We ran DFT (PBE) on a (110)-oriented surface of Cs$_2$HgO$_2$ in I4/mmm (film thickness 12.8 Å) and found that its surface formation energy is 0.10 J/m².
We ran DFT (PBEsol) on a (010)-oriented surface of marcasite-type ruthenium diantimonide (film thickness 10.0 Å) and found that its surface formation energy is 1.35 J/m².
We ran DFT (PBEsol) on the (001) surface of FeCo2 in I4/mmm (21.3 Å film) and found that its surface formation energy is 3.11 J/m².
When the (10-10) surface of Co2NiSi6 in P-3m1 (9.8 Å film) is calculated with DFT (PBE) (remark: doubtful: it includes the strain energy of another functional's geometry), the surface formation energy is 1.90 J/m².
We ran DFT (PBEsol) on a (010)-oriented surface of Cd$_2$MgS$_4$Zn in Cm (film thickness 4.0 Å) and found that its surface formation energy is 0.38 J/m².
We ran DFT (PBE) on the (10-10) surface of Cu2Al3 in P-3m1 (10.8 Å film) and found that its surface formation energy is 1.36 J/m².
We ran DFT (PBE) on a (001)-oriented surface of NiO (nickel oxide) in Fm$\bar{3}$m (film thickness 6.3 Å) (remark: not the ground state) and found that its surface formation energy is 0.63 J/m².
When a (010)-oriented surface of PdSi$_2$Ti in P2$_1$/m (film thickness 7.0 Å) is calculated with DFT (PBE) (remark: doubtful: it includes the strain energy of another functional's geometry), the surface formation energy is 1.41 J/m².
When a (110)-oriented surface of MoNW in I4$_1$md (film thickness 4.5 Å) is calculated with DFT (PBE), the surface formation energy is 2.76 J/m².
When the (100) surface of InGaAlAs3 in Imm2 (8.2 Å film) is calculated with PBE+rVV10L (remark: doubtful: it includes the strain energy of another functional's geometry), the surface formation energy is 0.69 J/m².
We ran LAK on a (11$\bar{2}$0)-oriented surface of CaGaGeH in P3m1 (film thickness 6.2 Å) (remark: doubtful: it includes the strain energy of another functional's geometry) and found that its surface formation energy is 0.76 J/m².
When a (001)-oriented surface of ordered Hf$_{0.5}$Ti$_{0.5}$O$_2$ in P2$_1$ (film thickness 5.0 Å) is calculated with DFT (PBE) (remark: doubtful: it includes the strain energy of another functional's geometry), the surface formation energy is 2.43 J/m².
When a (0001)-oriented surface of Mg$_3$Sn in P6$_3$/mmc (film thickness 12.8 Å) is calculated with DFT (PBE) (remark: doubtful: it includes the strain energy of another functional's geometry), the surface formation energy is 0.47 J/m².
We ran MACE-MPA-0 (machine-learned potential) on a (110)-oriented surface of ordered CoGa$_{0.5}$Al$_{0.5}$ in P4/mmm (film thickness 8.0 Å) and found that its surface formation energy is 1.76 J/m².
When a (11$\bar{2}$0)-oriented surface of C$_2$HfNb in P$\bar{6}$m2 (film thickness 8.0 Å) is calculated with PET-MAD-S 1.6 (machine-learned potential), the surface formation energy is 3.60 J/m².
We ran PET-OMat-S (machine-learned potential) on a (100)-oriented surface of Au$_2$Ca$_2$Pb in P4/mbm (film thickness 7.9 Å) and found that its surface formation energy is 0.69 J/m².
We ran DFT-LDA on a (111)-oriented surface of Cu$_2$O (cuprous oxide) in Pn$\bar{3}$m (film thickness 9.7 Å) and found that its surface formation energy is 1.08 J/m².
We ran PET-OMat-S (machine-learned potential) on a (001)-oriented surface of FeB-type titanium monosilicide (film thickness 10.0 Å) and found that its surface formation energy is 2.31 J/m².
When the (11-20) surface of TaVC in P3m1 (7.6 Å film) is calculated with MACE-MPA-0 (machine-learned potential), the surface formation energy is 3.02 J/m².
We ran PET-OMAD-S (machine-learned potential) on the (100) surface of In3Ga2P5 in I-4m2 (4.1 Å film) and found that its surface formation energy is 0.63 J/m².
When the (11-20) surface of Au2AgSn in P-6m2 (8.3 Å film) is calculated with PET-OMAD-S (machine-learned potential), the surface formation energy is 0.56 J/m².
We ran revPBE on a (0001)-oriented surface of A-type cerium(III) oxide (film thickness 11.9 Å) (remark: doubtful: it includes the strain energy of another functional's geometry) and found that its surface formation energy is 0.40 J/m².
When a (100)-oriented surface of ordered PdTe$_{0.5}$Se$_{1.5}$ in P2$_1$ (film thickness 12.1 Å) is calculated with DFT (PBE), the surface formation energy is 0.39 J/m².
We ran DFT-LDA on a (100)-oriented surface of AgAu$_2$HfZr$_5$ in Fmm2 (film thickness 6.9 Å) (remark: doubtful: it includes the strain energy of another functional's geometry) and found that its surface formation energy is 2.12 J/m².